PBE+D3(BJ) predicts that In3AlGa2Se6 (space group Cm, #8) has a hole conductivity effective mass (directional harmonic mean) of 0.298 mₑ, a G_H of 18.72 GPa, a Young's modulus (Voigt–Reuss–Hill average) of 46.49 GPa, a highest zone-center phonon frequency of the computed cell of 330.0 1/cm, an alloy formation enthalpy from the Cm parent compounds InGaSe2 and InAlSe2 of -3.755 meV atom⁻¹ and a VRH Poisson's ratio of 0.241.
PBEsol gives Cs3Cu2AuZr3N6 (space group C222, #21) (remark: doubtful: the gap is so narrow that the bands may be inverted) a hole conductivity effective mass (directional harmonic mean) of 1.455 mₑ.